Calculated properties

At the PET-OMat-S (machine-learned potential) level, Zr2BN (No. 63) shows a formation energy of -1.3 eV per atom.